Calculated properties

We ran HSE on the germanium–germanium complex (Ge_Al–Ge_Al) in sapphire (aluminum oxide) (minimum-energy configuration at every charge state) (remark: the pair may not be bound; not checked against measurements) and found that its relaxation volume in charge state +2 with the Fermi level at the valence band maximum is 4.0 Å^3, its relaxation volume ΔV_rel of the +2 charge state, Fermi energy at the conduction band edge is 20.5 Å^3, its dΔE_f/dε for (001) in-plane biaxial strain (positive in tension), q = +2, ε_F = 0 at the VBM is 60 meV/%, its strain derivative of the defect formation energy for uniaxial stress along [100] (tensile strain positive), charge state +2, E_F at the VBM, minimum over defect orientations is 20 meV/% and its strain coefficient of the formation energy (tension positive) for uniaxial loading along [100] with free lateral relaxation, most positive over orientations, charge +2, Fermi level at E_V is 21 meV/%.
We ran PBE0-D3(BJ) on r²SCAN+rVV10 geometries on the reaction Nb-O + HBr → Nb-Br + H-O of one molecule with one Nb-O bond in Nb2O5 glass (one representative site, d(Nb–O) = 2.01 Å, ∠Nb–O–Nb = 141°, attacked Nb bound to 5 O, leaving O to 2 Nb) (remark: a learned potential made the glass) and found that its calculated E_LUMO − E_HOMO at Γ for the starting cell without the molecule is 5.09 eV.
When SiH2I2* dissociating to SiHI2* + H* on Co/Si-terminated CoSi(100) at 0.6 iPr-dad/nm² (1.56 nm² cell, iPr-dad: 1,4-diisopropyl-1,4-diazabutadiene) is calculated with rev-vdW-DF2 (remark: this method missed its lab check on clean surfaces' barriers; the clean surface's value is doubtful; the clean surface's cell may differ in width), the coverage-induced shift of the transition-state energy from its clean-surface value, both relative to the gas phase is -0.47 eV.
When an O atom (neighbours Ga at 1.84 Å (which has 4 O), In at 2.12 Å (5 O), In at 2.21 Å (6 O); 2.47 Å from the defect) at an O vacancy (charge 0; the missing O was bonded to 2 In and 2 Ga; nearest metals Ga at 1.7 Å, Ga at 1.8 Å, In at 2.0 Å, In at 2.4 Å and In at 3.5 Å) in In-Ga-Zn oxide (amorphous, 3:2:1 metal atomic ratio) (broadened by 1 eV, energy scale aligned to the experimental peak of ZnO) is calculated with r²SCAN with a full core hole (remark: such values missed their lab check; a learned potential made the glass; includes a lasting rearrangement of the glass), the photon energy at which the O K-edge absorption cross section first reaches 0.25 Mb is 531.71 eV, the O K-edge XAS centroid (528–548 eV) is 538.29 eV, the X-ray absorption peak energy E_p (O K edge, 1st of 2 peaks) is 534.1 eV and the O K-edge XAS peak position (peak 2 of 2) is 537.7 eV.
When interstitial O near the interface of SiO2 on 4H-SiC(11-20) (0.8 Å into the amorphous SiO2 from interface 1, bonded to 2 Si at charge +1, bonded to 2 Si at charge -2) is calculated with TASK (remark: one site in one model; shallow levels aren't counted; its rebonding leaves an atom further out short of a bond; the defect moves or rebonds away from this site; its depth differs with its charge), the equilibrium defect charge at E_F − E_V = 0, referenced to the 4H-SiC valence band is -1 e and the q(E_F = E_C), 4H-SiC is -2 e.
When a freestanding 0.84-nm-diameter nanowire oriented along the [0001] direction of Al3Ni2 (space group P-3m1, #164) (20-atom Al12Ni8 repeat unit) is calculated with PBEsol on rescaled r²SCAN geometries (remark: not checked against measurements), the energy per atom relative to the bulk crystal at 0 K is 0.852 eV atom⁻¹ and the effective surface energy γ_eff at 0 K (excess energy per nominal area) is 2.12 J m⁻².
We ran ωB97M-V//ωB97X-D3(BJ) (ωB97X-V for some structures) on the gas-phase insertion WF6 + GeH2 → W(GeH2F)F5 and found that its quantum tunnelling correction factor at 100 °C from the Eckart model for the highest transition state is 1, its quantum tunnelling correction factor at 200 °C from the Eckart model for the highest transition state is 1, its quantum tunnelling correction factor at 300 °C from the Eckart model for the highest transition state is 1 and its quantum tunnelling correction factor at 400 °C from the Eckart model for the highest transition state is 1.
We ran PBEsol on r²SCAN geometries on interstitial In in amorphous La2Si2O7 (E_F = E_g/2 above the VBM) (remark: not checked against measurements; a learned potential made the glass) and found that its lowest-energy charge state is 1 e.
We ran GGA-PBEsol on Al diffusion along the Σ5 (310)[001] symmetric tilt grain boundary in fcc Rh (remark: the same calculation in r2SCAN missed its lab check) and found that its relative stability of substitutional Al (energy above the lowest-energy Al state there) is 0.00 eV, its relative energy of the substitutional Al–vacancy pair on Rh sites, referenced to the most stable Al state there is 1.44 eV and its energy penalty for Al as an interstitial or interstitialcy relative to its most stable state there is 0.63 eV.
When zinc blende Zn0.67Mg0.33O with Sc on 4.17% of the cation sites and compensating vacancies on 2.08% of the cation sites (stress-free, one quasi-random Zn29Mg16Sc2O48 cell) is calculated with r²SCAN+rVV10 (remark: the same calculation in HSE06 missed its lab check), the calculated energy band gap (counting any defect levels) is 1.75 eV.
We ran HSE06 on r²SCAN geometries on an O atom (neighbours In at 2.13 Å (which has 5 O), In at 2.16 Å (5 O), In at 2.23 Å (6 O), In at 2.27 Å (6 O); 2.84 Å from the defect) at an O vacancy (charge 0; the missing O was bonded to 1 In, 1 Ga and 1 Zn; nearest metals Ga at 1.7 Å, Zn at 1.7 Å, In at 2.2 Å, In at 3.0 Å and Zn at 3.3 Å) in In-Ga-Zn oxide (amorphous, 2:1:3 metal atomic ratio) (remark: such values missed their lab check; a learned potential made the glass) and found that its ¹⁷O quadrupole coupling C_Q (eQV_zz/h) is 2.86 MHz and its EFG asymmetry parameter η is 0.35.
We ran ωB97X-D3(BJ) on gaseous GeCl3NHN(CH3)2 and found that its magnitude of the dipole moment is 3.42 D.
When a Ga atom (bonded to 4 O; 3.30 Å from the defect) at an O vacancy holding one H (charge -1; as H on metal; the missing O was bonded to 3 Ga; nearest metals Ga at 1.5 Å, Ga at 2.1 Å, Ga at 2.4 Å, Ga at 3.7 Å and Ga at 3.8 Å) in In-Ga-Zn oxide (amorphous, 1:4:1 metal atomic ratio) is calculated with LAK on r²SCAN geometries (remark: such values missed their lab check; a learned potential made the glass; metals trap two of the electrons, and in HSE06 such forms are almost never as stable as charge +1), the ⁷¹Ga quadrupole coupling C_Q (eQV_zz/h) is 27.0 MHz.
When a Ga atom (neighbours O at 1.78, 1.83, 1.84 and 1.96 Å; nearest metal Ga at 2.79 Å; 3.25 Å from the defect) at an O vacancy (charge +2; the missing O was bonded to 3 Ga; nearest metals Ga at 1.9 Å, Ga at 2.1 Å, Ga at 2.4 Å, Ga at 3.3 Å and Ga at 3.3 Å) in In-Ga-Zn oxide (amorphous, 1:3:2 metal atomic ratio) is calculated with r²SCAN ΔSCF (remark: not checked against measurements; a learned potential made the glass; includes a lasting rearrangement of the glass; without the cell's charged background, about 0.2 eV higher per unit of positive charge), the gallium 2p core-level binding energy minus its mean value in the film without defects is 0.60 eV.
We ran r²SCAN ΔSCF on r²SCAN+rVV10 geometries on a surface Ta atom (bonded to 5 N, and to N of the adsorbate; 0.5 Å below the adsorbate-free surface's top heavy atom; one of 3 alike) beside intact adsorbed Hf(NEtMe)4 on bare cubic TaN(100), distorted (coverage 0.65 per nm²) (remark: its lab check passed, but had no case like this; the thin slab distorts; the surface is metastable, as it has a lower form; the slab is probably too thin, so it may be 0.4 eV off; its calibration, in a metal, may not carry over) and found that its binding energy of the Ta 4f7/2 photoemission line (zero at the Fermi level, calibrated using one measured line) is 23.97 eV.
We ran HSE on Ga on Si's site next to S on O's site in α-quartz SiO2 (space group P3221) (charge +2, spin 1/2, about C1 symmetry, nucleus: Si with 3 O at 1.58 to 1.60 Å and 1 S at 2.35 Å, 2.35 Å from the atom with the most spin) and found that its Voronoi atomic spin population ρ is 0.000 electrons, its spin-up minus spin-down s occupation in the atom's PAW sphere is -0.002 electrons and its site-projected net spin of p character (PAW sphere) is -0.004 electrons.
When the dissociation of Si(CH3)3(OC(CH3)(CHC(CH3)(O)))* into Si(CH3)2(OC(CH3)(CHC(CH3)(O)))* and CH3* on Co(0001) is calculated with harmonic transition-state theory on RPBE//rev-vdW-DF2 (remark: DFT didn't follow the whole path; the reactant is unbound in this method, so this means little), the log10(k_f/s⁻¹) at 200 °C is -4.7, the log10(k_f/s⁻¹) at 300 °C is -1.8 and the log10(k_f/s⁻¹) at 400 °C is 0.2.
We ran r²SCAN ΔSCF on r²SCAN+rVV10 geometries on a Ga atom (in C2H6Ga; bonded to 2 C, and to 3 Al of the surface) of the adsorbed product of the step GaMe3 → GaMe2* + Me* on clean Al(111) (areal coverage of 0.91 per square nanometer) (remark: not checked against measurements; the product may have lower forms) and found that its work-function-corrected Ga 2p3/2 core-level shift relative to Ga bonded to 3 C in gaseous GaMe3 (adsorbate-free surface Φ added) is -2.82 eV, its initial-state part of the Ga 2p3/2 shift (relative to Ga bonded to 3 C in gaseous GaMe3, after adding the adsorbate-free surface's work function) is 0.54 eV and its final-state (screening) part of the Ga 2p3/2 shift (relative to Ga bonded to 3 C in gaseous GaMe3, after adding the adsorbate-free surface's work function) is -3.36 eV.
We ran r²SCAN on an O atom (bonded to 3 In; 3.47 Å from the defect) at interstitial H (charge -1; as H on metal; nearest metals In at 1.7 Å, In at 2.2 Å, In at 2.6 Å, In at 2.8 Å and In at 2.9 Å) in In2O3 in the amorphous phase (remark: such values missed their lab check; a learned potential made the glass; usually not the lowest form at this charge) and found that its ¹⁷O quadrupole coupling C_Q (eQV_zz/h) is 4.94 MHz and its EFG asymmetry parameter η is 0.34.
When the aqueous cleavage of the Ti-O bond of Ti(OH)3-OTi(OH)3 (a cluster model of TiO2) by HF2⁻ (3 further explicit waters, etchant at 1 mol/L, a path on which the metal first binds the new group) is calculated with ωB97M-V/SMD//B3LYP-D4 (remark: this method missed its lab check; the change with temperature is unreliable; the metal has fewer neighbors than in many solids, so may react far more easily than its film; the metal may hold too few waters; ωB97M-V's barriers on metals are below measured ones; forms with a further bridge, which can be much lower, were left out), the Gibbs free energy barrier at 80 °C (largest rise from the reactants or any preceding minimum) is 29.5 kJ/mol and the decadic logarithm of the Eyring–Polanyi rate per bond in s⁻¹ at 80 °C with etchant at 1 mol dm⁻³ is 8.5.
We ran r²SCAN on the carbon–tin complex (C_i–Sn_C) in diamond (carbon) (charge -1, Cs symmetry, local vibrational mode: the highest of 5 found about its light atoms, mainly a stretch of C-C) (remark: the defect has a further local mode, which wasn't calculated) and found that its fractional contribution of the defect's carbon atom to the kinetic energy of the mode is 0.53, its fractional contribution to the mode kinetic energy from one C neighbor 1.32 Å from the defect's C is 0.41, its fractional contribution to the mode kinetic energy from one C neighbor 1.37 Å from the defect's C is 0.05 and its angle of the mode eigenvector to a ⟨100⟩ axis at the defect's carbon atom is 25 degrees.
When a primary knock-on nitrogen atom in disilicon dinitride oxide (Si2N2O-type structure (a > b > c), 3 Si neighbours, 200 atoms, 0 K, knock-on launched ≈3° from one of its bond directions, towards that neighbour, 3° off the nearest bonded-neighbour direction, 167° to the c axis, 0.1 Å impact parameter with the Si atom 1.7 Å ahead) is calculated with r²SCAN molecular dynamics, the maximum excursion d_max of the primary knock-on atom (PKA) following a recoil of 11.9 eV is 0.60 Å, the maximum excursion d_max of the primary knock-on atom (PKA) following a recoil of 14.3 eV is 0.70 Å, the maximum excursion d_max of the primary knock-on atom (PKA) following a recoil of 17.2 eV is 0.87 Å, the maximum excursion d_max of the primary knock-on atom (PKA) following a recoil of 20.6 eV is 1.03 Å, the maximum excursion d_max of the primary knock-on atom (PKA) following a recoil of 24.8 eV is 1.09 Å and the maximum excursion d_max of the primary knock-on atom (PKA) following a recoil of 29.7 eV is 1.23 Å.
When the first transition state in the aqueous cleavage of the Si-O bond of Si(OSiH3)(OH)2-OH (a cluster model of SiO2) by HF2⁻ with NH4⁺ (3 further explicit waters, etchant at 1 mol/L, its parts already together, associative path; at this point: Si-F forms and H transfer) is calculated with B3LYP-D4/C-PCM, the Si–O(leaving group) distance is 1.660 Å, the imaginary-mode frequency ν_i (magnitude) is 167 1/cm, the forming Si–F bond distance is 2.257 Å and the angle between the forming bond and the leaving-group bond is 80 degrees.
We ran HSE on the silicon–sulfur complex (Si_Al–S_N) in wurtzite aluminum nitride (charge +1, spin 1/2, about Cs symmetry, nucleus: Al with 4 N at 1.87 to 1.90 Å, 4.94 Å from the atom with the most spin, mean of 2 alike) (remark: the isotropic part lacks core polarization) and found that its isotropic component of the aluminum-27 hyperfine interaction is 22.8 MHz and its axial part b of the aluminum-27 hyperfine interaction (A∥ = A_iso + 2b) is 1.16 MHz.
When a Zn atom (bonded to 4 O at 1.89 to 2.01 Å) (the higher in coupling of 2 such) in amorphous Ga-Zn mixed oxide with a molar Ga-to-Zn ratio of 5:1 (melt-quench model no. 5, without defects) is calculated with r²SCAN (remark: such values missed their lab check; a learned potential made the glass), the zinc-67 quadrupolar coupling C_Q is -12.7 MHz and the EFG asymmetry parameter η is 0.61.
We ran r²SCAN on nitrogen substituting for oxygen (N_O) in hafnium orthosilicate (space group I41/amd, #141) (μ_tot(q = +4) = 1 μB, μ_tot(q = +3) = 2 μB) (remark: it has rearranged away from the named sites; the same atoms are lower as another defect; one charge is never the lowest (negative U); the spin is unsure; such energies were too low in their lab check) and found that its E_em^vert (e⁻ capture, initial q = +4) is 3.55 eV and its vertical hole photoionization energy of the defect in charge state +4 is 2.44 eV.
We ran r²SCAN on diffusion of interstitial titanium in cubic yttria (space group Ia-3, #206) (path: the lowest for long-range travel, charge +2) (remark: a rival form or path lies close; the supercell may bias an open shell's anisotropy; a doubtful electronic state; not checked against measurements) and found that its activation energy for migration under hydrostatic strain, volume change -1.5% is 2.146 eV, its activation energy for migration under hydrostatic strain, volume change +1.5% is 2.040 eV, its diffusion barrier with -2% equibiaxial strain applied in the (001) plane (most favourable orientation) is 2.043 eV, its migration energy at -1% strain under uniaxial stress along [110], most favorable orientation is 2.047 eV and its migration energy at +1% strain under uniaxial stress along [110], most favorable orientation is 2.017 eV.
We ran r²SCAN+rVV10 on the reaction Si-Si + HBr → Si-Br + H-Si of one molecule with one Si-Si bond in a-SiO_x with x = 1.75 (simulation cell: Si40O70) (one 2.3 Å Si–Si bond chosen for a low-energy product, attacked Si bonded to 3 O and 1 Si, leaving Si bonded to 3 O and 1 Si at 110°, 110° and 111° to the bond) (remark: not checked against measurements; the glass is a bond-switching model) and found that its relative energy ΔE of the reactant complex (free gas + empty glass = 0) is 1.10 eV.
We ran optB88-vdW//rev-vdW-DF2 on Ti(CH3) on the Si/Ti-terminated C54 TiSi2(131) surface (a < b < c setting) (remark: the same calculation in rev-vdW-DF2 missed its lab check) and found that its formation energy with Ti(s), CH4(g) and H2(g) as reference states is -0.06 eV.
We ran HSE on V_O in a-Ga2O3 (Δμ = 0 relative to ½O2, E_F = CBM, sample 1 with 180 atoms) (remark: a learned potential made the glass; not checked against measurements) and found that its E_f + E_m (lowest formation energy, long-range migration barrier), q = +2 is 5.65 eV.
When tetragonal (P4mm) PbTiO3(001) sandwiched between short-circuited Cr(001) electrodes (16 cation planes thick, ending in TiO2 below and PbO above, bcc Cr strained to fit the film, abrupt single-domain model, polarized away from the top interface, planes counted from the interface that the polarization points away from) is calculated with r²SCAN+rVV10 (remark: not checked against measurements), the out-of-plane polar cation–anion displacement δ_z in cation plane 1 is 0.58 Å, the out-of-plane polar cation–anion displacement δ_z in cation plane 2 is 0.37 Å, the out-of-plane polar cation–anion displacement δ_z in cation plane 3 is 0.52 Å, the out-of-plane polar cation–anion displacement δ_z in cation plane 4 is 0.36 Å, the out-of-plane polar cation–anion displacement δ_z in cation plane 5 is 0.48 Å and the out-of-plane polar cation–anion displacement δ_z in cation plane 6 is 0.34 Å.
We ran LAK on r²SCAN geometries on an H atom (of a hydroxyl; nearest O at 1.013 and 1.56 Å; its O has In at 2.25 Å (which has 5 O), In at 2.28 Å (6 O), In at 2.36 Å (7 O)) at interstitial H (charge -1; as a hydroxyl; nearest metals In at 2.5 Å, In at 2.5 Å, In at 2.6 Å, In at 2.8 Å and In at 3.2 Å) in amorphous In-Ga oxide (In:Ga = 3:1) (remark: such values missed their lab check, which had only other elements; a learned potential made the glass; metals trap two of the electrons, and in HSE06 such forms are almost never as stable as charge +1; includes a lasting rearrangement of the glass) and found that its ²H quadrupole coupling C_Q (eQV_zz/h) is 0.157 MHz and its EFG asymmetry parameter η is 0.09.